* CaTiPb2O6 (F-43m), on the lattice of CaZrPb2O6: DFT-HSE06 (remark: doubtful: two programs disagree under PBEsol) calculated smallest valence-to-conduction band gap at the same k-point 2.710 eV
* orthorhombic BaO4PbSn (Cmc21, No. 36): DFT-HSE06 calculated smallest valence-to-conduction band gap at the same k-point 4.432 eV